Calculated properties

Task: estimate the DFT (r2SCAN) result for Cs3K3S2Se3Te (space group R3).
Answer: calculated density 3.226 g/cm3, average nearest-neighbor distance 2.904 angstrom, length of lattice vector a 9.293 angstrom, cell length c 19.51 angstrom, avg. NN distance (Te) 2.592 angstrom and avg. NN distance (S) 2.282 angstrom

Q: What does DFT (r2SCAN) give for Ni7PtSi4 (space group I-42m)?
A: The calculated density is 7.889 g/cm3, the average nearest-neighbor distance is 2.282 angstrom, the length of lattice vector a is 5.282 angstrom, the cell length c is 10.84 angstrom, the mean nearest-neighbour (NN) distance of platinum for a coordination number of 10 is 2.545 angstrom and the mean nearest-neighbour (NN) distance of nickel for a coordination number of 10 is 2.518 angstrom.

Q: What does hybrid DFT (HSE06) give for As4K2Na2PdPt (space group C2/m)?
A: The calculated density is 4.822 g/cm3, the average nearest-neighbor distance is 2.755 angstrom, the length of lattice vector a is 12.64 angstrom, the b-axis lattice constant is 6.503 angstrom, the cell length c is 6.075 angstrom and the β (conventional cell) is 90.47 deg.

Task: estimate the DFT (PBEsol) result for Ca4CdN4Zn (space group Cmmm).
Answer: calculated density 4.024 g/cm3, average nearest-neighbor distance 2.117 angstrom, length of lattice vector a 5.015 angstrom, b-axis lattice constant 12.95 angstrom, cell length c 5.009 angstrom and mean nearest-neighbour (NN) distance of zinc for a coordination number of 2 1.838 angstrom

Q: What does DFT (r2SCAN) give for PdCuAu3 (space group Cm)?
A: The calculated density is 15.88 g/cm3, the average nearest-neighbor distance is 2.776 angstrom, the length of lattice vector a is 8.899 angstrom, the b-axis lattice constant is 3.969 angstrom, the cell length c is 6.287 angstrom and the β (conventional cell) is 134.2 deg.

Q: What does DFT (r2SCAN) give for AgCuLi2O4 (space group Pmm2)?
A: The calculated density is 4.594 g/cm3, the average nearest-neighbor distance is 1.880 angstrom, the length of lattice vector a is 3.055 angstrom, the b-axis lattice constant is 5.134 angstrom, the mean nearest-neighbour (NN) distance of copper for a coordination number of 4 is 1.828 angstrom and the mean nearest-neighbour (NN) distance of lithium for a coordination number of 4 is 1.990 angstrom.

Q: What does DFT (r2SCAN) give for NiRh3Al8 (space group Pm-3m)?
A: The calculated density is 5.013 g/cm3, the average nearest-neighbor distance is 2.473 angstrom, the length of lattice vector a is 5.781 angstrom, the mean nearest-neighbour (NN) distance of rhodium for a coordination number of 8 is 2.519 angstrom and the mean nearest-neighbour (NN) distance of nickel for a coordination number of 8 is 2.458 angstrom.

Q: What does DFT (r2SCAN) give for C4Mo3Ta (space group Pm-3m)?
A: The calculated density is 10.13 g/cm3, the average nearest-neighbor distance is 2.196 angstrom, the length of lattice vector a is 4.393 angstrom, the mean nearest-neighbour (NN) distance of tantalum for a coordination number of 6 is 2.196 angstrom and the mean nearest-neighbour (NN) distance of molybdenum for a coordination number of 6 is 2.196 angstrom.

Q: What does DFT (PBEsol) give for samarium disulfide (space group P21/c)?
A: The calculated density is 5.873 g/cm3, the average nearest-neighbor distance is 2.554 angstrom, the length of lattice vector a is 7.977 angstrom, the b-axis lattice constant is 3.924 angstrom, the cell length c is 7.750 angstrom and the β (conventional cell) is 90.16 deg.
Experiment gives SmS2 (cubic) a density of 5.66 g/cm³.

Q: What does DFT (r2SCAN) give for Co3FeTi6Zn2 (space group I4mm) (remark: doubtful)?
A: The calculated density is 6.424 g/cm3, the average nearest-neighbor distance is 2.602 angstrom, the length of lattice vector a is 4.267 angstrom, the cell length c is 18.47 angstrom, the mean nearest-neighbour (NN) distance of iron for a coordination number of 8 is 2.587 angstrom and the mean nearest-neighbour (NN) distance of cobalt for a coordination number of 8 is 2.594 angstrom.

Q: What does DFT (r2SCAN) give for Au6BaGa4Sr (space group P6/mmm)?
A: The calculated density is 11.03 g/cm3 and the average nearest-neighbor distance is 2.800 angstrom.

Task: estimate the DFT (PBEsol) result for BiPS (space group Pnma).
Answer: calculated density 6.917 g/cm3, average nearest-neighbor distance 2.547 angstrom, length of lattice vector a 7.559 angstrom, b-axis lattice constant 3.662 angstrom, cell length c 9.437 angstrom and mean nearest-neighbour (NN) distance of sulfur for a coordination number of 4 2.857 angstrom

Task: estimate the DFT (r2SCAN) result for BiP3Pd8 (space group Cm).
Answer: calculated density 9.918 g/cm3, average nearest-neighbor distance 2.396 angstrom, length of lattice vector a 16.47 angstrom, b-axis lattice constant 3.752 angstrom, cell length c 6.264 angstrom and β (conventional cell) 94.13 deg

Q: What does DFT (r2SCAN) give for Ag2Cd2Pt (space group Cm)?
A: The calculated density is 11.91 g/cm3, the average nearest-neighbor distance is 2.851 angstrom, the length of lattice vector a is 9.163 angstrom, the b-axis lattice constant is 4.161 angstrom, the cell length c is 6.480 angstrom and the β (conventional cell) is 134.1 deg.

Q: What does DFT (r2SCAN) give for CdHgPb2Se8Sn4 (space group P2/m)?
A: The calculated density is 7.085 g/cm3, the average nearest-neighbor distance is 2.926 angstrom, the length of lattice vector a is 7.302 angstrom, the b-axis lattice constant is 8.503 angstrom, the cell length c is 7.312 angstrom and the β (conventional cell) is 108.8 deg.

Q: What does DFT (PBEsol) give for Fe2Mn2Ni6Pd5Pt (space group Fmmm)?
A: The calculated density is 10.78 g/cm3, the average nearest-neighbor distance is 2.546 angstrom, the length of lattice vector a is 7.295 angstrom, the b-axis lattice constant is 7.391 angstrom, the cell length c is 14.87 angstrom and the mean nearest-neighbour (NN) distance of platinum for a coordination number of 12 is 2.657 angstrom.

Task: estimate the DFT (r2SCAN) result for Cd2ZnNAs (space group P21/m).
Answer: calculated density 6.995 g/cm3, average nearest-neighbor distance 2.211 angstrom, length of lattice vector a 6.752 angstrom, b-axis lattice constant 3.668 angstrom, cell length c 7.558 angstrom and β (conventional cell) 105.9 deg

Task: estimate the DFT (r2SCAN) result for Cu3TaTi3 (space group P6mm).
Answer: calculated density 8.338 g/cm3, average nearest-neighbor distance 2.537 angstrom, length of lattice vector a 4.898 angstrom, cell length c 4.939 angstrom, mean nearest-neighbour (NN) distance of tantalum for a coordination number of 14 2.854 angstrom and mean nearest-neighbour (NN) distance of titanium for a coordination number of 14 2.897 angstrom

Q: What does hybrid DFT (HSE06) give for Ac2Cu2O2SeS (space group Imma)?
A: The calculated density is 7.972 g/cm3, the average nearest-neighbor distance is 2.448 angstrom, the length of lattice vector a is 5.834 angstrom, the b-axis lattice constant is 5.853 angstrom, the cell length c is 17.67 angstrom and the mean nearest-neighbour (NN) distance of sulfur for a coordination number of 4 is 2.419 angstrom.

Q: What does DFT (r2SCAN) give for Cu2Ni2Zn4SiGe (space group P2/m)?
A: The calculated density is 7.424 g/cm3, the average nearest-neighbor distance is 2.409 angstrom, the length of lattice vector a is 5.049 angstrom, the b-axis lattice constant is 3.926 angstrom, the cell length c is 6.846 angstrom and the β (conventional cell) is 90.46 deg.

Q: What does hybrid DFT (HSE06) give for BrCa3ClIP (space group Pmmm)?
A: The calculated density is 3.116 g/cm3, the average nearest-neighbor distance is 2.890 angstrom, the length of lattice vector a is 5.744 angstrom, the b-axis lattice constant is 5.995 angstrom, the cell length c is 6.088 angstrom and the mean nearest-neighbour (NN) distance of bromine for a coordination number of 4 is 2.958 angstrom.

Q: What does DFT (r2SCAN) give for Co2PtRh12 (space group I4/m)?
A: The calculated density is 12.64 g/cm3, the average nearest-neighbor distance is 2.631 angstrom, the length of lattice vector a is 5.978 angstrom, the cell length c is 11.38 angstrom, the mean nearest-neighbour (NN) distance of platinum for a coordination number of 12 is 2.703 angstrom and the mean nearest-neighbour (NN) distance of cobalt for a coordination number of 12 is 2.659 angstrom.

Task: estimate the DFT (r2SCAN) result for Ba2Ge3La2Si (space group Cm).
Answer: calculated density 5.525 g/cm3, average nearest-neighbor distance 2.930 angstrom, length of lattice vector a 14.96 angstrom, b-axis lattice constant 4.696 angstrom, cell length c 6.831 angstrom and β (conventional cell) 90.27 deg

Q: What does r2SCAN+D3(BJ) give for AlTaSe2S2 (space group P-1)?
A: The calculated density is 5.471 g/cm3, the average nearest-neighbor distance is 2.450 angstrom, the length of lattice vector a is 6.975 angstrom, the b-axis lattice constant is 7.081 angstrom, the cell length c is 7.231 angstrom and the mean nearest-neighbour (NN) distance of sulfur for a coordination number of 3 is 2.439 angstrom.

Q: What does DFT (r2SCAN) give for Cu2Ga2TeS3 (space group C2)?
A: The calculated density is 4.948 g/cm3, the average nearest-neighbor distance is 2.338 angstrom, the length of lattice vector a is 12.14 angstrom, the b-axis lattice constant is 5.482 angstrom, the cell length c is 5.514 angstrom and the β (conventional cell) is 116.3 deg.

Q: What does DFT (r2SCAN) give for BIr6Y2 (space group Fm-3m)?
A: The calculated density is 16.15 g/cm3, the average nearest-neighbor distance is 2.295 angstrom, the length of lattice vector a is 8.203 angstrom and the mean nearest-neighbour (NN) distance of yttrium for a coordination number of 12 is 2.901 angstrom.

Q: What does DFT (r2SCAN) give for AlAu2Mg (space group I4/mmm)?
A: The calculated density is 11.13 g/cm3, the average nearest-neighbor distance is 2.785 angstrom, the mean nearest-neighbour (NN) distance of magnesium for a coordination number of 12 is 2.922 angstrom and the mean nearest-neighbour (NN) distance of gold for a coordination number of 12 is 2.922 angstrom.

Task: estimate the DFT (r2SCAN) result for Re8TaTiW4 (space group Amm2).
Answer: calculated density 18.88 g/cm3, average nearest-neighbor distance 2.679 angstrom, length of lattice vector a 4.413 angstrom, b-axis lattice constant 4.413 angstrom, cell length c 22.16 angstrom and mean nearest-neighbour (NN) distance of titanium for a coordination number of 8 2.734 angstrom

Task: estimate the DFT (r2SCAN) result for NiPtV3 (space group Cmcm).
Answer: calculated density 10.39 g/cm3, average nearest-neighbor distance 2.574 angstrom, length of lattice vector a 3.643 angstrom, b-axis lattice constant 19.61 angstrom, cell length c 3.639 angstrom and mean nearest-neighbour (NN) distance of nickel for a coordination number of 12 2.630 angstrom

Q: What does DFT (r2SCAN) give for LaLu3O24W6 (space group P1)?
A: The calculated density is 7.736 g/cm3, the average nearest-neighbor distance is 1.863 angstrom, the length of lattice vector a is 6.824 angstrom, the b-axis lattice constant is 6.829 angstrom, the cell length c is 11.32 angstrom and the mean nearest-neighbour (NN) distance of lanthanum for a coordination number of 8 is 2.470 angstrom.

Task: estimate the DFT (PBEsol) result for MgZnSi2As4 (space group Ama2).
Answer: calculated density 4.074 g/cm3, average nearest-neighbor distance 2.376 angstrom, length of lattice vector a 7.994 angstrom, b-axis lattice constant 8.079 angstrom, cell length c 11.25 angstrom and mean nearest-neighbour (NN) distance of zinc for a coordination number of 4 2.480 angstrom

Task: estimate the DFT (r2SCAN) result for Cu4Pd2AuSn (space group Amm2).
Answer: calculated density 11.38 g/cm3, average nearest-neighbor distance 2.640 angstrom, length of lattice vector a 4.434 angstrom, b-axis lattice constant 5.467 angstrom, cell length c 9.420 angstrom and mean nearest-neighbour (NN) distance of copper for a coordination number of 12 2.717 angstrom